{"formula": "orthorhombic AgAl2PSeS", "sg": "Cmc21", "xc": "HSE06", "formation energy from the elements [eV/atom]": -0.77}
{"formula": "monoclinic titanium niobium sulfide TiNb2S9", "sg": "P21/m", "xc": "r2SCAN+rVV10", "net spin moment [μ_B/atom]": 0.00}
{"formula": "PbO2", "sg": "P2/m", "xc": "r²SCAN", "compression modulus [GPa]": 61, "observed": "PbO2 (rutile type, P42/mnm): bulk modulus 175 GPa"}
{"formula": "monoclinic ordered InAs0.8P0.2", "sg": "Cm", "xc": "r²SCAN", "net spin moment [μ_B/atom]": 0.00}
{"formula": "tetragonal intermetallic Sc4TcPt11", "sg": "I4/mmm", "xc": "r²SCAN", "compression modulus [GPa]": 213}
{"formula": "monoclinic ordered ZrVGe0.75Si0.25", "sg": "Pm", "xc": "r²SCAN", "theoretical density [g/cc]": 6.68, "energy above the lowest-energy combination of other phases [meV/atom]": 32, "crystal binding energy relative to isolated atoms [eV/atom]": 5.55, "density of states at the Fermi level [per eV per atom]": 0.49}
{"formula": "cubic calcium zinc antimonide Ca3Zn3Sb4", "sg": "I-43d", "xc": "HSE06", "calculated energy gap [eV]": 0.96}
{"formula": "KRh2Sb2", "sg": "I4/mmm", "xc": "r2SCAN+rVV10", "theoretical density [g/cc]": 6.61, "crystal binding energy relative to isolated atoms [eV/atom]": 4.13, "density of states at the Fermi level [per eV per atom]": 0.337}